Compound	System	Method	Remark	Result
dissociation of adsorbed N2H4 into 2 adsorbed NH2 on Mo(110) at a Br precoverage of 3.6 nm⁻²	surface cell area 1.12 nm²	rev-vdW-DF2	this method missed its lab check on clean surfaces' barriers	E_a from the adsorbed reactant 0.32 eV; reverse reaction barrier with respect to separately adsorbed products 2.88 eV; E_TS(covered) − E_TS(clean), both relative to the gas phase 0.03 eV
Br–Si bond cleavage in adsorbed SiBr on W(110), leaving Br* and Si*	-	rev-vdW-DF2	this method missed its lab check; the saddle is mainly another motion than the bond's breaking	E_a from the adsorbed reactant 0.28 eV